First-principles data

Q: What does DFT-LDA give for Mg₂Cd₃S₅ in Imm2 (+2% isotropic strain within the (100) plane)?
A: The energy relative to the unstrained structure is 5.389 meV per atom and the direction-averaged in-plane stress σ_ip (positive for tension) is 1.853 GPa.